## Ca2Pt5P2 [P4/mmm], Hf substituting for Ca (16-fold site), 1 in 8
r2SCAN results
unit-cell edge length a: 4.152 angstrom
lattice parameter c: 8.638 angstrom
mean dopant–neighbour distance over the 16 closest atoms: 3.070 angstrom
atomic volume change ΔΩ/Ω$_0$: -0.246 %

## ZrSn$_4$S$_2$Se$_8$ [No. 1]
r2SCAN+D3(BJ) results
unit-cell edge length a: 3.782 angstrom
b-axis lattice constant: 7.301 angstrom
lattice parameter c: 14.50 angstrom

## Ba$_2$Mg$_{17}$ [No. 166], Ca$_\text{Ba}$ defect, substituted fraction x = 1/4
r2SCAN results
unit-cell edge length a: 10.58 angstrom
lattice parameter c: 15.46 angstrom
mean dopant–neighbour distance over the 19 closest atoms: 3.859 angstrom
atomic volume change ΔΩ/Ω$_0$: -1.526 %

## KScIn2Br6 [R3], Pb substituting for In (site 2 of 2), 1 in 6
r2SCAN results
unit-cell edge length a: 7.904 angstrom
lattice parameter c: 19.97 angstrom
mean dopant–neighbour distance over the 6 closest atoms: 3.093 angstrom
atomic volume change ΔΩ/Ω$_0$: 0.682 %

## CsKPdH$_4$ [No. 119], Rb$_\text{Cs}$ defect, substituted fraction x = 1/4
r2SCAN results
unit-cell edge length a: 6.093 angstrom
lattice parameter c: 8.142 angstrom
mean dopant–neighbour distance over the 8 closest atoms: 2.916 angstrom
atomic volume change ΔΩ/Ω$_0$: -2.546 %

## Sn$_3$Te$_2$S$_2$ [No. 2]
r2SCAN results
unit-cell edge length a: 4.100 angstrom
b-axis lattice constant: 6.948 angstrom
lattice parameter c: 7.890 angstrom

## lithium niobate [No. 6], N$_\text{O}$ defect (2-fold site), substituted fraction x = 1/18
r2SCAN results
unit-cell edge length a: 3.900 angstrom
b-axis lattice constant: 3.909 angstrom
lattice parameter c: 4.128 angstrom
average distance from the dopant site to its nearest neighbor: 1.886 angstrom
atomic volume change ΔΩ/Ω$_0$: 0.512 %

## Y3AlN [Pm-3m], Zn substituting for Al, 1 in 7
r2SCAN results
unit-cell edge length a: 4.768 angstrom
mean dopant–neighbour distance over the 12 closest atoms: 3.365 angstrom
atomic volume change ΔΩ/Ω$_0$: -0.035 %

## SrMnNiAs2 [I-4m2], Fe substituting for Mn, 1 in 5
r2SCAN results
unit-cell edge length a: 4.013 angstrom
lattice parameter c: 12.22 angstrom
mean dopant–neighbour distance over the 4 closest atoms: 2.344 angstrom
atomic volume change ΔΩ/Ω$_0$: -0.659 %

## HfTa5N6 [P-3m1], C substituting for N (site 3 of 3), 1 in 24
r2SCAN results
unit-cell edge length a: 2.937 angstrom
lattice parameter c: 17.62 angstrom
mean dopant–neighbour distance over the 6 closest atoms: 2.234 angstrom
atomic volume change ΔΩ/Ω$_0$: 0.340 %

## γ-copper iodide
r2SCAN results
unit-cell edge length a: 6.019 angstrom
mass density: 5.800 g cm⁻³
average nearest-neighbor distance: 2.606 angstrom
mean interatomic distance between iodine and its 4 nearest neighbouring atoms: 2.606 angstrom
measured: a = 6.09 Å (300 K), density = 5.63 g/cm³ (marshite)

## ScIn$_4$Ga$_3$N$_8$ [No. 8], Cd$_\text{In}$ defect (site 2 of 4), substituted fraction x = 1/8
r2SCAN results
unit-cell edge length a: 12.42 angstrom
b-axis lattice constant: 3.380 angstrom
lattice parameter c: 11.89 angstrom
mean dopant–neighbour distance over the 4 closest atoms: 2.209 angstrom
atomic volume change ΔΩ/Ω$_0$: 0.169 %

## MgCd$_4$HgTe$_6$ [No. 8]
r2SCAN results
unit-cell edge length a: 15.35 angstrom
b-axis lattice constant: 4.634 angstrom
lattice parameter c: 13.07 angstrom

## BaCuMnSe$_3$ [No. 63]
PBEsol results
unit-cell edge length a: 3.974 angstrom
b-axis lattice constant: 13.47 angstrom
lattice parameter c: 9.843 angstrom

## Zr$_3$Ga$_5$ [No. 63]
r2SCAN results
unit-cell edge length a: 8.872 angstrom
b-axis lattice constant: 7.105 angstrom
lattice parameter c: 9.002 angstrom
mass density: 7.283 g cm⁻³
average nearest-neighbor distance: 2.662 angstrom
closest atom–atom distance: 2.579 angstrom

## Y$_6$CSe$_5$ [No. 12]
r2SCAN results
unit-cell edge length a: 6.961 angstrom
b-axis lattice constant: 12.03 angstrom
lattice parameter c: 6.945 angstrom
mass density: 5.696 g cm⁻³
average nearest-neighbor distance: 2.666 angstrom
conventional unit-cell parameter β: 109.4 degrees